SrRhPt2Ga4 [R-3m]
functional: r²SCAN
ΔHf: -0.72 eV per atom

K2NaLaF6 [P21/c]
functional: r²SCAN
me* (DOS): 0.58 m_e
CB effective density of states at room temperature: 1.1e+19 per cm³
energy separation to the next conduction band: 0.20 eV
mh: 16 m_e
hole density-of-states effective mass: 18 m_e
valence band effective density of states Nv at room temperature: 1.9e+21 per cm³

VW4Mo4 [Fmmm]
functional: r²SCAN
plasma energy ħω_p: 6.99 eV
r.m.s. Fermi speed: 8.19 ×10⁵ m/s
figure of merit ρ0λ: 8.67 ×10⁻¹⁶ Ω m²
min. plasma freq.: 6.79 eV
max. plasma freq.: 7.13 eV
resistivity–mean free path product along the best axis: 8.17 ×10⁻¹⁶ Ω m²

MoFe14Ga [Cmmm]
functional: r²SCAN
plasma energy ħω_p: 3.25 eV
r.m.s. Fermi speed: 3.14 ×10⁵ m/s
figure of merit ρ0λ: 17.0 ×10⁻¹⁶ Ω m²
min. plasma freq.: 2.44 eV
max. plasma freq.: 3.59 eV
resistivity–mean free path product along the best axis: 12.8 ×10⁻¹⁶ Ω m²

YCo3Ga2 [P6/mmm]
functional: r²SCAN
ΔHf: -0.31 eV per atom

YIr2Ge2 [I4/mmm]
functional: r²SCAN
Re εr at 633 nm wavelength: 5.1
ε2 at 633 nm: 16

YIn2Sn2 [Cmcm]
functional: r²SCAN
5s orbital population per Sn atom (occupied states): 1.5
Sn 5s-band center vs. EF (occupied states): -7.09 eV
5p orbital population per Sn atom (occupied states): 2.6
Sn 5p-band center vs. EF (occupied states): -2.68 eV

RbMg4Sb2As [P4/mmm]
functional: r2SCAN+rVV10
hole effective mass mh* in the (001) plane: 0.80 m_e
mh* (∥ c): 0.39 m_e

LiGeSbO5 [C2/c]
functional: r²SCAN
average Li Bader charge: 0.93 e
average Ge Bader charge: 2.50 e
average Sb Bader charge: 3.15 e
average O Bader charge: -1.32 e

ScMnB4 [P6/mmm]
functional: r²SCAN
interband part of Im ε(ω) at a photon energy of 0.5 eV: 16
interband part of Im ε(ω) at a photon energy of 0.75 eV: 18
interband part of Im ε(ω) at a photon energy of 1 eV: 21
interband part of Im ε(ω) at a photon energy of 1.25 eV: 20
interband part of Im ε(ω) at a photon energy of 1.5 eV: 19
interband part of Im ε(ω) at a photon energy of 2 eV: 16

C16H6Cl2N4 [P21/c]
functional: r2SCAN+rVV10
principal EFG component Vzz at the Cl site: 35.4 ×10²¹ V/m²
(Vxx − Vyy)/Vzz at the Cl site: 0.18
Cl quadrupolar coupling constant CQ (absolute value): 69.9 MHz
highest nuclear quadrupole resonance frequency of chlorine: 35.1 MHz

ZnMnAl4Se8 [C2]
functional: HSE
calculated lowest direct bandgap: 3.22 eV